## monoclinic MgVO2 (C2/m)
PBEsol+U results
calculated bandgap energy: 1.64 eV

## triclinic Cd4Hg2S4TeSe (P1), +3% biaxial strain in the (001) plane
hybrid DFT (HSE06) results
calculated bandgap energy: 1.00 eV

## orthorhombic ordered Sc0.25Al0.75N (Amm2), -1.6% uniaxial strain along [010]
DD-r2SCANH results
calculated bandgap energy: 4.71 eV

## orthorhombic Cu2GeS2Se (Imm2), -1% biaxial strain in the (001) plane
HISS results
calculated bandgap energy: 1.31 eV

## BaRuPb2O6 (R-3)
PBEsol+DMFT results
calculated bandgap energy: 0.00 eV

## monoclinic ordered Al0.25In0.75S2 (Cm)
DD-PBE0+SOC results
calculated bandgap energy: 1.91 eV

## zinc blende mercury telluride, +1% uniaxial strain along [111]
MN15 results
calculated bandgap energy: 0.92 eV
experiment: unstrained HgTe (F-43m): band gap = 0.0 eV (300 K)

## WIr2 (Cmcm)
DFT-LDA results
calculated bandgap energy: 0.00 eV